DFT results

crystal; symmetry; case; method; remark; result
baddeleyite-type HfO2; -; Cu_i–Ba_Hf center, charge +1, spin 1, about C1 symmetry, nucleus: O with 1 Cu at 1.90 Å, 2 Hf at 2.02 to 2.14 Å and 1 Ba at 2.44 Å, 1.9 Å from the atom with the most spin; PBEsol on HSE06 geometries; -; "isotropic part of the ¹⁷O hyperfine tensor -16.9 MHz; electron–nuclear dipolar coupling constant T for ¹⁷O (A∥ = A_iso + 2T) -8.75 MHz; oxygen-17 quadrupole coupling constant (QCC) -4.64 MHz; integrated spin magnetization in the atom's Voronoi volume 0.108 electrons"
HfZrO4; Pc; W_Hf–Mg_Hf center, polar orthorhombic phase, Hf and Zr in alternate (001) planes, charge -1, spin 1/2, about C1 symmetry, nucleus: O with 1 W at 1.95 Å, 1 Zr at 2.21 Å and 1 Hf at 2.24 Å, 1.95 Å from the atom with the most spin; DD-PBE0 on HSE06 geometries; -; "isotropic part of the ¹⁷O hyperfine tensor 0.23 MHz; electron–nuclear dipolar coupling constant T for ¹⁷O (A∥ = A_iso + 2T) -8.92 MHz; oxygen-17 quadrupole coupling constant (QCC) 3.78 MHz; integrated spin magnetization in the atom's Voronoi volume 0.060 electrons"
monoclinic ZrO2; P2_1/c; O_i–Ti_Zr center, charge +1, spin 1/2, about C1 symmetry, nucleus: O with 3 Zr at 2.06 to 2.14 Å and 1 O at 2.27 Å, 2.27 Å from the atom with the most spin; r2SCAN on HSE06 geometries; in a test radical the isotropic part was over 25% off the all-electron value; "isotropic part of the ¹⁷O hyperfine tensor -28.5 MHz; electron–nuclear dipolar coupling constant T for ¹⁷O (A∥ = A_iso + 2T) -24.3 MHz"
monoclinic Ga2O3; -; Fe_Ga–Ca_Ga center, charge -1, spin 5/2, on the Ga site with 6 O at a mean 2.00 Å and the Ga site with 6 O at a mean 2.00 Å, about C1 symmetry, nucleus: O with 2 Ga at 1.83 to 1.85 Å and 1 Fe at 1.99 Å, 1.99 Å from the atom with the most spin; HSE06; -; "isotropic part of the ¹⁷O hyperfine tensor -15.6 MHz; electron–nuclear dipolar coupling constant T for ¹⁷O (A∥ = A_iso + 2T) -1.92 MHz; oxygen-17 quadrupole coupling constant (QCC) 6.07 MHz; electric field gradient asymmetry parameter 0.15; integrated spin magnetization in the atom's Voronoi volume 0.095 electrons; s contribution to the site's PAW-sphere spin magnetisation 0.009 electrons"
B1 MgO; -; Na_Mg–Li_Mg center, charge -1, spin 1/2, about Cs symmetry, nucleus: O with 4 Mg at 2.03 to 2.16 Å and 1 Na at 2.26 Å, with the most spin; r2SCAN on HSE06 geometries; "HSE06, which gave the structure, may spread the hole too far; in a test radical the isotropic part was over 25% off the all-electron value"; "isotropic part of the ¹⁷O hyperfine tensor -59.2 MHz; electron–nuclear dipolar coupling constant T for ¹⁷O (A∥ = A_iso + 2T) -80.4 MHz"
low quartz (SiO2); -; Cu_i–Sn_Si center, charge +2, spin 1/2, about C1 symmetry, nucleus: O with 2 Si at 1.62 to 1.65 Å, 2.58 Å from the atom with the most spin; PBEsol on HSE06 geometries; -; "isotropic part of the ¹⁷O hyperfine tensor -10.7 MHz; electron–nuclear dipolar coupling constant T for ¹⁷O (A∥ = A_iso + 2T) -3.80 MHz; oxygen-17 quadrupole coupling constant (QCC) -4.57 MHz; integrated spin magnetization in the atom's Voronoi volume 0.021 electrons"
hafnon (HfSiO4); -; Ti_Hf, charge -2, spin 1, about Cs symmetry, nucleus: O with 1 Si at 1.60 Å, 1 Hf at 2.15 Å and 1 Ti at 2.19 Å, 2.19 Å from the atom with the most spin, mean of 2 alike; HSE06; -; "isotropic part of the ¹⁷O hyperfine tensor 1.59 MHz; electron–nuclear dipolar coupling constant T for ¹⁷O (A∥ = A_iso + 2T) 0.45 MHz; oxygen-17 quadrupole coupling constant (QCC) -2.81 MHz; electric field gradient asymmetry parameter 0.71; integrated spin magnetization in the atom's Voronoi volume 0.024 electrons; s contribution to the site's PAW-sphere spin magnetisation -0.001 electrons"
α-Al2O3; R-3c; Re on Al's site, charge -1, spin 1/2, about C1 symmetry, nucleus: O with 3 Al at 1.81 to 2.01 Å and 1 Re at 2.08 Å, 2.08 Å from the atom with the most spin; PBEsol on HSE06 geometries; -; "isotropic part of the ¹⁷O hyperfine tensor -6.04 MHz; electron–nuclear dipolar coupling constant T for ¹⁷O (A∥ = A_iso + 2T) -6.80 MHz; oxygen-17 quadrupole coupling constant (QCC) 1.97 MHz; integrated spin magnetization in the atom's Voronoi volume 0.054 electrons"
alpha-quartz GeO2; -; Al_Ge, charge +1, spin 1, about C2 symmetry, nucleus: O with 1 Al at 1.68 Å and 1 Ge at 1.72 Å, 2.72 Å from the atom with the most spin, mean of 2 alike; PBEsol on HSE06 geometries; -; "isotropic part of the ¹⁷O hyperfine tensor -4.76 MHz; electron–nuclear dipolar coupling constant T for ¹⁷O (A∥ = A_iso + 2T) -7.93 MHz; oxygen-17 quadrupole coupling constant (QCC) -4.67 MHz; integrated spin magnetization in the atom's Voronoi volume 0.162 electrons"